First-principles data

C4N4S4Cl2 (space group Pbca, No. 61) was studied in r²SCAN+rVV10, where its Bader volume averaged over C sites equals 7.6 Å3, its Bader volume averaged over N sites equals 14.7 Å3, its Bader volume averaged over S sites equals 22.9 Å3 and its Bader volume averaged over Cl sites equals 27.6 Å3.
Within r²SCAN+rVV10, SrTcBr6 (space group C2/m, No. 12) is found to have a Bader volume averaged over Sr sites of 20.0 Å3, a Bader volume averaged over Tc sites of 13.8 Å3 and a Bader volume averaged over Br sites of 36.4 Å3.
RbPaF6 (space group Cmme) was studied in r²SCAN+rVV10, where its Bader volume averaged over Rb sites equals 25.5 Å3, its Bader volume averaged over Pa sites equals 14.7 Å3 and its Bader volume averaged over F sites equals 15.5 Å3.
Within DFT-r2SCAN, TiVMoMn (space group F-43m, No. 216) is found to have a Bader volume averaged over Ti sites of 10.2 Å3, a Bader volume averaged over V sites of 11.8 Å3, a Bader volume averaged over Mo sites of 20.1 Å3 and a Bader volume averaged over Mn sites of 15.5 Å3.
Ce2BiN (space group P4/nmm, No. 129) was studied in r²SCAN+rVV10, where its Bader volume averaged over Ce sites equals 21.6 Å3, its Bader volume averaged over Bi sites equals 45.8 Å3 and its Bader volume averaged over N sites equals 14.3 Å3.
Within DFT-r2SCAN, ScTi2AlN (space group P4/mmm) is found to have a Bader volume averaged over Sc sites of 10.8 Å3, a Bader volume averaged over Ti sites of 12.3 Å3, a Bader volume averaged over Al sites of 26.6 Å3 and a Bader volume averaged over N sites of 12.4 Å3.
BaAcO2Br (space group I4mm, No. 107) was studied in r²SCAN+rVV10, where its Bader volume averaged over Ba sites equals 26.4 Å3, its Bader volume averaged over Ac sites equals 25.2 Å3, its Bader volume averaged over O sites equals 15.7 Å3 and its Bader volume averaged over Br sites equals 40.4 Å3.
Within DFT-r2SCAN, CaMg6In2 (space group P4/mmm) is found to have a Bader volume averaged over Ca sites of 17.0 Å3, a Bader volume averaged over Mg sites of 18.2 Å3 and a Bader volume averaged over In sites of 49.0 Å3.
C8H8BrNO2 (space group P2_1, No. 4) was studied in r²SCAN+rVV10, where its Bader volume averaged over C sites equals 9.3 Å3, its Bader volume averaged over H sites equals 5.6 Å3, its Bader volume averaged over O sites equals 15.2 Å3, its Bader volume averaged over N sites equals 16.8 Å3 and its Bader volume averaged over Br sites equals 35.3 Å3.
TlCu2RuCl8 (space group P-1, No. 2) was studied in r²SCAN+U+rVV10, where its Bader volume averaged over Tl sites equals 30.8 Å3, its Bader volume averaged over Cu sites equals 13.2 Å3, its Bader volume averaged over Ru sites equals 12.5 Å3 and its Bader volume averaged over Cl sites equals 26.9 Å3.
Y3Zn3Si2 (space group Cmcm, No. 63) was studied in DFT-r2SCAN, where its Bader volume averaged over Y sites equals 16.9 Å3, its Bader volume averaged over Zn sites equals 21.8 Å3 and its Bader volume averaged over Si sites equals 25.4 Å3.
TiNbCr4 (space group F-43m, No. 216) was studied in DFT-r2SCAN, where its Bader volume averaged over Ti sites equals 10.2 Å3, its Bader volume averaged over Nb sites equals 15.3 Å3 and its Bader volume averaged over Cr sites equals 13.9 Å3.
TlGdSeS (space group R3m, No. 160) was studied in r²SCAN+rVV10, where its Bader volume averaged over Tl sites equals 30.3 Å3, its Bader volume averaged over Gd sites equals 17.2 Å3, its Bader volume averaged over Se sites equals 32.9 Å3 and its Bader volume averaged over S sites equals 30.3 Å3.
Ba13Sn8Si6As22 (space group I-42m, No. 121) was studied in r²SCAN+rVV10, where its Bader volume averaged over Ba sites equals 28.6 Å3, its Bader volume averaged over Sn sites equals 30.9 Å3, its Bader volume averaged over Si sites equals 12.7 Å3 and its Bader volume averaged over As sites equals 33.3 Å3.
Within DFT-r2SCAN, Zn2Ga2Bi (space group I4/mmm, No. 139) is found to have a Bader volume averaged over Zn sites of 16.3 Å3, a Bader volume averaged over Ga sites of 18.2 Å3 and a Bader volume averaged over Bi sites of 28.5 Å3.
Ba2SrBiO6 (space group R-3) was studied in DFT-r2SCAN, where its Bader volume averaged over Ba sites equals 24.8 Å3, its Bader volume averaged over Sr sites equals 15.8 Å3, its Bader volume averaged over Bi sites equals 12.2 Å3 and its Bader volume averaged over O sites equals 15.8 Å3.